Simulation summary

Crystal & Symmetry & Functional & B_0 [GPa] \\
\hline
hexagonal Fe6BGe2 & No. 189 & PBEsol & 199 \\